Ag<sub>4</sub>Hg<sub>2</sub>SeSI<sub>4</sub> in Cm; mBJ; calculated band gap: 2.18 eV
(110)-oriented Cd<sub>2</sub>SSe surface in I4<sub>1</sub>/amd, t<sub>film</sub> = 7.8 Å; DFT-LDA (remark: doubtful: the gap is so narrow that the bands may be crossed or inverted); calculated band gap: 0.03 eV
LuAlTa<sub>2</sub>O<sub>8</sub> in P2; OFR2; calculated band gap: 3.68 eV
CuAg3Hg2Sn2Te8 in C2; WC; calculated band gap: 0.00 eV